Computed values

We ran LDA on GeBi2S4 (space group No. 166) (remark: doubtful: it relaxed to a cell whose proportions differ from the given one's by over 8%) and found that its shear modulus (Hill average) is 12.00 GPa, its Young's modulus (Hill average) is 33.67 GPa, its elastic constant C11 is 85.52 GPa, its elastic constant C12 is 60.05 GPa, its elastic constant C13 is 44.97 GPa and its elastic constant C33 is 64.25 GPa. When SnGeSi2O8 (space group No. 35) is calculated with SevenNet-0+D3(BJ) (machine-learned potential), the shear modulus (Hill average) is 130.9 GPa and the Young's modulus (Hill average) is 330.4 GPa. When Al4PAs2Sb (space group Pmm2) is calculated with PET-OMat-S (machine-learned potential), the shear modulus (Hill average) is 37.93 GPa, the Young's modulus (Hill average) is 95.21 GPa, the Poisson's ratio (Hill average) is 0.255, the Vickers hardness (empirical estimate) is 5.727 GPa, the longitudinal speed of sound in a polycrystal is 5.737 km/s and the transverse speed of sound in a polycrystal is 3.289 km/s. We ran r2SCAN on Li3NbS4 (space group No. 215) (lattice parameters set to Li3CrS4 values) and found that its shear modulus (Hill average) is 6.96 GPa, its Young's modulus (Hill average) is 18.19 GPa, its elastic constant C11 is 40.01 GPa, its elastic constant C12 is 3.37 GPa and its elastic constant C44 is 3.15 GPa.